Calculated properties

[PBEsol] MgCd3SeTe3 in No. 25, neutral vacant tellurium site (Va_Te) (site 1 of 3), 32-atom cell, μ_i = μ_i(pure element): E_f = 2.55 eV
[r²SCAN] (001) Ca3MgIn surface in No. 63, slab thickness = 8.2 Å: electronic density of states near the Fermi level (within about 0.2 eV) = 0.715 states/eV per atom
[LDA] (110) V3Rh2Pt surface in No. 123, slab thickness = 7.6 Å: work function φ = 5.01 eV
[r²SCAN] La2Pt4InSi3 in P-4m2, neutral Si vacancy (4-fold site), 30-atom cell: mean outward displacement of first-shell atoms from the defect site = 0.282 angstrom, max. displacement of host atoms = 0.289 angstrom